Simulation summary

r2SCAN meta-GGA predicts that NpScBaO6 in #163 has an electron DOS mass m_de of 24 mₑ, a CB effective density of states at 300 K of 3e+21 cm^-3, a splitting between the lowest and second-lowest conduction bands of 0.00 eV, a hole eff. mass of 3.8 mₑ, a m*_DOS,h of 5.3 mₑ and an effective density of states at the valence band edge at 300 K of 3e+20 cm^-3.
r2SCAN meta-GGA gives InSc3 in #59 a mean atoms-in-molecules (AIM) basin volume for Sc of 17.8 Å³ and a mean atoms-in-molecules (AIM) basin volume for In of 39.5 Å³.
r2SCAN+rVV10 predicts that NiGd6Cl10 in #2 has a Bader partial charge averaged over Gd sites of 1.70 e, a Bader partial charge averaged over Ni sites of -2.48 e and a Bader partial charge averaged over Cl sites of -0.77 e.
r2SCAN meta-GGA predicts that ReHo3O7 in #20 has a total magnetic moment without the 4f contribution of 0.00 μB per formula unit.
r2SCAN+U predicts that Rb2CuCl4·2H2O in #136 has a calculated E_g (direct) of 2.35 eV.
r2SCAN+U predicts that NpRbCl6 in #163 has a volume of 34.3 Å³ per atom.
r2SCAN+rVV10 shifted to the HSE06 gap predicts that C14H20O6 in P-1 has a refractive index at 589 nm at 43° to the c axis of 1.49, a refractive index at 589 nm for light polarized at 53° to a of 1.64 and a refractive index at 589 nm for light polarized at 47° to a of 1.81.
r2SCAN meta-GGA gives Al2Pt2CoCrTi2 in #115 a calculated band-gap energy (incl. SOC) of 0.00 eV.
r2SCAN+U+rVV10 predicts that NaFeBr4 in Pnma has a net magnetic moment μ of 0.00 μ_B/atom.
r2SCAN meta-GGA gives InZnAg2 in #99 a bare plasma frequency ω_pl of 8.12 eV, an rms electron group velocity at E_F of 13.4 ×10⁵ m/s, an interconnect figure of merit ρλ of 10.3 ×10⁻¹⁶ Ω m², a lowest Drude plasma frequency of 7.65 eV, an ω_p,max of 8.34 eV and a product of resistivity and electron mean free path along the most favourable axis of 9.84 ×10⁻¹⁶ Ω m².
r2SCAN+U predicts that IrAlNiO6 in #163 has a volume of 9.9 Å³ per atom.
HSE06 hybrid DFT predicts that NaCSO3Cl3·H2O in P21/c has a calculated E_g (direct) of 6.40 eV and a calculated band-gap energy (incl. SOC) of 6.28 eV.
r2SCAN meta-GGA predicts that HfPd5Si in P4/mmm has a Bader partial charge averaged over Hf sites of 1.86 e, a Bader partial charge averaged over Pd sites of -0.54 e and a Bader partial charge averaged over Si sites of 0.85 e.
r2SCAN+rVV10 gives ZnTl2GeSe4 in #121 a barycentre of the filled part of the Ge 4s band referenced to the valence band edge E_v of -9.62 eV, a number of electrons in occupied 4p states per Ge atom of 2.3, a number of electrons in occupied 4p states per Se atom of 4.6 and a barycentre of the filled part of the Se 4p band referenced to the valence band edge E_v of -2.40 eV.
r2SCAN meta-GGA predicts that Pt4Y3La2 in #14 has a bare plasma frequency ω_pl of 1.96 eV, an rms electron group velocity at E_F of 2.13 ×10⁵ m/s, an interconnect figure of merit ρλ of 30.0 ×10⁻¹⁶ Ω m², a lowest Drude plasma frequency of 1.72 eV, an ω_p,max of 2.27 eV and a product of resistivity and electron mean free path along the most favourable axis of 22.8 ×10⁻¹⁶ Ω m².
r2SCAN+rVV10 gives NbHTeSe in #160 an electron DOS mass m_de of 1.8 mₑ, a CB effective density of states at 300 K of 6e+19 cm^-3, a splitting between the lowest and second-lowest conduction bands of 0.92 eV, a hole eff. mass of 0.85 mₑ, a m*_DOS,h of 2.6 mₑ and an effective density of states at the valence band edge at 300 K of 1e+20 cm^-3.
r2SCAN meta-GGA predicts that Ni9CoGe2 in #123 has a mean atoms-in-molecules (AIM) basin volume for Co of 10.3 Å³, a mean atoms-in-molecules (AIM) basin volume for Ni of 10.7 Å³ and a mean atoms-in-molecules (AIM) basin volume for Ge of 12.3 Å³.
r2SCAN meta-GGA predicts that CuCa2Ge3 in #69 has a Bader partial charge averaged over Ca sites of 1.41 e, a Bader partial charge averaged over Cu sites of -0.41 e and a Bader partial charge averaged over Ge sites of -0.81 e.
r2SCAN meta-GGA gives Sc5Sn3S in P63/mcm a G-modulus of 60.8 GPa, a modulus of elasticity of 147 GPa, a Poisson's ratio ν of 0.21, a theoretical density of 5.21 g/cm^3, a bulk modulus −V(∂P/∂V) of 82.1 GPa and a universal elastic anisotropy index of 0.08.
r2SCAN+U predicts that Fe4BaO7 in #176 has a separation of the two highest valence bands in the VBM spin channel of 0.66 eV.
r2SCAN+rVV10 gives Ag2BaGeSeS3 in #1 an effective mass of electrons at an angle of 2° to [101] of 0.24 mₑ, an effective mass of electrons at an angle of 3° to [011] of 0.32 mₑ and an effective mass of electrons at an angle of 3° to [110] of 0.42 mₑ.
r2SCAN meta-GGA predicts that TiCr2S4 in #8 has a G-modulus of 46.7 GPa, a modulus of elasticity of 115 GPa, a Poisson's ratio ν of 0.23, a theoretical density of 3.90 g/cm^3, a bulk modulus −V(∂P/∂V) of 70.7 GPa and a universal elastic anisotropy index of 0.50.
r2SCAN meta-GGA gives SnInLaGe in #47 an interband imaginary permittivity ε″ at 0.5 eV of 78, an interband imaginary permittivity ε″ at 0.75 eV of 48, an interband imaginary permittivity ε″ at 1 eV of 38, an interband imaginary permittivity ε″ at 1.25 eV of 33, an interband imaginary permittivity ε″ at 1.5 eV of 26 and an interband imaginary permittivity ε″ at 2 eV of 18.
r2SCAN meta-GGA predicts that AlZnON in #26 has a number of electrons in occupied 3d states per Zn atom of 10, a barycentre of the filled part of the Zn 3d band referenced to the valence band edge E_v of -5.80 eV, a number of electrons in occupied 3p states per Al atom of 0.8, a barycentre of the filled part of the Al 3p band referenced to the valence band edge E_v of -4.92 eV, a number of electrons in occupied 2p states per O atom of 5.2 and a barycentre of the filled part of the O 2p band referenced to the valence band edge E_v of -5.09 eV.